First-principles data

Q: What does PET-OMAD-S (machine-learned potential) give for Ag2GeS3 (Cc) (+1% biaxial strain in the (010) plane, other dimensions held) (remark: without LO-TO splitting)?
A: The ω_max(Γ) is 391 cm⁻¹.

Task: estimate the PET-OMAD-S (machine-learned potential) result for stannite Cu2CdSnS4 (+2.4% uniaxial strain along [001]) (remark: without LO-TO splitting).
Answer: ω_max(Γ) 331 cm⁻¹

Q: What does SevenNet-0 (machine-learned potential) give for Mo2GaC (R3m) (remark: without LO-TO splitting)?
A: The ω_max(Γ) is 566 cm⁻¹.

Task: estimate the r²SCAN result for MnCd3O4 (Pmmm) (on the lattice of MgCd3O4) (remark: without LO-TO splitting).
Answer: ω_max(Γ) 478 cm⁻¹

Task: estimate the PET-OMAD-S (machine-learned potential) result for LiCaRuGa3 (R3m) (-0.75% biaxial strain in the (0001) plane) (remark: without LO-TO splitting).
Answer: ω_max(Γ) 344 cm⁻¹

Q: What does r²SCAN give for AuCu (Pmmn) (remark: without LO-TO splitting)?
A: The ω_max(Γ) is 205 cm⁻¹.

Q: What does r²SCAN give for In3AlBi4 (Pm) (remark: without LO-TO splitting)?
A: The ω_max(Γ) is 267 cm⁻¹.

Task: estimate the HSE06 result for BaSnN2 (P4/nmm) (remark: without LO-TO splitting).
Answer: ω_max(Γ) 654 cm⁻¹